Ta2Nb2C2TeS (Pmm2), 1 + 1 superlattice
functional: PBE
average distance between S and its 6 nearest neighbours: 2.507 Å